Computed values

tetragonal Mg$_{12}$SbTe$_{10}$I in P$\bar{4}$2m, no. 111
functional: the study of doping limits (r²SCAN+rVV10, against HSE06's band edges)
p-type doping limit above the valence-band top: 1.28 eV
n-type doping limit below the conduction-band bottom: 0.99 eV
lower doping limit: 0.99 eV

trigonal SnZnP$_2$ in P31m, no. 157
functional: r²SCAN+rVV10
volume: 22.4 Å³ per atom

rhombohedral SnGaCo in R$\bar{3}$m, no. 166
functional: r²SCAN
volume: 17.0 Å³ per atom

monoclinic CaO$_2$(111) in C2/c, no. 15
functional: r²SCAN
surface energy: 0.75 J/m²